Computed values

| Formula | Symmetry | Case | Method | Result |
|---|---|---|---|---|
| monoclinic Pt3Ti2Zn | C2/m | - | r²SCAN | density of electronic states g(E) within roughly 0.4 eV on either side of the Fermi level 0.509 states/eV per atom; spin polarization around the Fermi energy 15.71 %; largest single-site spin moment (m_max) 0.827 Bohr magnetons |
| tetragonal F6K2NaZn | I4/m | - | GGA-PBEsol | density of electronic states g(E) within roughly 0.4 eV on either side of the Fermi level 0.603 states/eV per atom |
| hexagonal InPd2Sr | P63/mmc | - | AM05 | density of electronic states g(E) within roughly 0.4 eV on either side of the Fermi level 0.462 states/eV per atom |
| trigonal La3N2S | P-3m1 | neutral point defect Vac_N, 24-atom cell | HSE | density of electronic states g(E) within roughly 0.4 eV on either side of the Fermi level 0.304 states/eV per atom |